DFT results

With r²SCAN+U, we obtain for Mn4B2S6O25 (space group No. 147) a computed bandgap of 5.43 eV.
With HSE06, we obtain for Na2Mg(SO4)2·4H2O (space group P21/c) a computed bandgap of 7.28 eV.
Calculations on RbAsF6 (space group R-3m) with r²SCAN shifted to the HSE06 gap yield a photon energy at which the direct absorption coefficient reaches 1 μm⁻¹ of 8.89 eV, a computed onset–gap separation (E_onset − E_gap) of 0.71 eV, a photon energy at which the direct absorption coefficient reaches 10 μm⁻¹ of 9.16 eV, a linear absorption coefficient (direct transitions, 589 nm) of 0.00 per μm and an ideal PCE at 0.5 μm absorber thickness (direct transitions only) of 0.0 %.
With r2SCAN, we obtain for Pt3AuO6 (space group No. 65) an absorptive part of the interband relative permittivity at 3 eV of 11 and an absorptive part of the interband relative permittivity at 5 eV of 5.3.